Crystal & Space group & System & Method & Result \\
\hline
ordered Sn0.5Ge0.5O2 & I-4m2, no. 119 & ε_[001] = +1.2%, uniaxial & r²SCAN & elastic strain energy 0.784 meV/atom; uniaxial stress σ (positive in tension) 1.958 GPa \\
Fe2Co2N & P4/mmm, no. 123 & -1.2% (001) biaxial strain & PET-OMat-S (machine-learned potential) & elastic strain energy 3.371 meV/atom; average of the two in-plane principal stresses (tension taken as positive) -4.276 GPa \\